amorphous InGaZnO₄ (a-InGaZnO₄), Zn atom (bonded to 4 O; 3.78 Å from the defect) at interstitial H (charge -1; as H on metal; nearest metals Zn at 1.7 Å, Zn at 1.7 Å, In at 2.6 Å, Ga at 3.3 Å and Zn at 3.3 Å) / r²SCAN (remark: not checked against measurements; a learned potential made the glass; usually not the lowest form at this charge; without the cell's charged background, about 0.2 eV higher per unit of positive charge; with the core hole its sign may differ) / initial-state zinc 1s core-electron binding energy minus its mean value in the film without defects 0.16 eV / initial-state zinc 1s core-electron binding energy minus that of the same atom without the defect 0.05 eV